DFT results

Calculations on a shorted MIM capacitor with a wurtzite Al0.67Sc0.33N(0001) dielectric and Pt(111) electrodes (8 cation planes thick, ordered alloy with zigzag chains of the rarer cation, fcc Pt strained to fit the film, abrupt single-domain model, polarized from bottom to top, with one N vacancy in the outermost layer at the top interface, one per 55 Å², neutral cell) with r2SCAN+rVV10 (remark: not checked against measurements) yield a nearest Sc-to-vacancy distance (relaxed) of 2.33 angstrom and a nearest Al-to-vacancy distance (relaxed) of 2.59 angstrom.